{"compound": "monoclinic Ru4InPb3O14", "space_group": "C2", "system": "spin-paired calculation", "method": "DFT (r2SCAN)", "volume [Å³ per atom]": 12}
{"compound": "trigonal W7KN12", "space_group": "P-31m", "method": "DFT (r2SCAN)", "energy of formation [eV per atom]": -0.4}
{"compound": "rhombohedral La4TlK3Se8", "space_group": "R-3m", "method": "r2SCAN+rVV10", "calculated band gap [eV]": 2.0}
{"compound": "Y3Zr2InSn2", "space_group": "Cmcm", "method": "DFT (r2SCAN)", "bulk modulus [GPa]": 77}
{"compound": "tetragonal tantalum carbide(116) surface", "space_group": "I4/mmm", "experiment": "TaC (phase not stated): mean surface energy 1.29 J/m² (1373 K)", "method": "DFT (r2SCAN)", "remark": "perhaps lowered by a distortion", "surface energy [J/m²]": 1.0}
{"compound": "orthorhombic IrSiAs", "space_group": "Pmn21", "method": "DFT (r2SCAN)", "net moment [μB per atom]": 0.0}
{"compound": "tetragonal Pd7IrCo2", "space_group": "P4/mmm", "method": "DFT (r2SCAN)", "shear modulus [GPa]": 72, "Young's modulus [GPa]": 193}
{"compound": "orthorhombic CuLaBaSe3", "space_group": "Pnma", "method": "DFT (r2SCAN)", "volume [Å³ per atom]": 27}